Computed values

## TiO$_{2}$ (I4/mmm, #139), (110) facet, on: cation
r²SCAN+U results
E$_{ads}$(H$_{2}$O) on a metal or metalloid ion: -0.59 eV
E$_{ads}$(NH$_{3}$) on a metal or metalloid ion: -0.75 eV
H$_{2}$O adsorption energy minus NH$_{3}$ adsorption energy on a metal/metalloid cation: 0.15 eV

## Si$_{2}$BAs (I$\bar{4}$2d, #122)
r2SCAN results
B$_{0}$: 113 GPa

## Ti$_{48}$SnSi$_{15}$ (P$\bar{6}$m2, #187)
r2SCAN results
magnetic moment: 0.00 μ_B/atom

## CsRb$_{3}$MgBr$_{6}$ (R$\bar{3}$c, #167)
r²SCAN+rVV10 results
B$_{0}$: 16 GPa